Computed values

## AlH(CH3)2 adsorbed on Al/Ir-terminated IrAl(110) precovered with 9.8 F per nm², 1.02 nm² cell
optB88-vdW//rev-vdW-DF2 results
remark: the same calculation in rev-vdW-DF2 missed its lab check on clean surfaces; the surface itself rearranges; the layer rearranges into a higher form than its reference, and a lower one may exist; an adsorbed state may be short-lived; it may split as it lands; the layer has a lower arrangement that the search missed; the search may have missed a lower arrangement of the layer; may include a further rebuilding of the surface
binding energy to the surface (negative if bound): -3.93 eV